Computed values

Compound & Symmetry & Case & Method & Electron effective mass m* [m_0] \\
\hline
KO3Br & R3m, rhombohedral & (0001)-plane biaxial strain: +3.6%, cell clamped out of plane & WC & 0.76 \\